Simulation summary

CoAuSn₂ (P-3m1) was studied in LDA (remark: doubtful: it includes the strain energy of another functional's geometry), where its E_form equals -0.18 eV per atom.

Within PET-OMAD-S+D3(BJ) (machine-learned potential), Ca4Zn2As2BiSb (Cm) is found to have an E_form of -0.88 eV per atom.

Ti5Ni4Al (P4/mmm) was studied in BLYP, where its density of electronic states g(E) within roughly 0.2 eV on either side of the Fermi level equals 1.216 states/eV per atom.

Within PBEsol, Ru3Ni2Cu (P4mm) (-2.25% biaxial strain in the (001) plane) is found to have a density of electronic states g(E) within roughly 0.2 eV on either side of the Fermi level of 1.193 states/eV per atom, an E_strained − E_unstrained of 12.18 meV atom⁻¹ and a ⟨σ_∥⟩ (tension positive) of -7.696 GPa.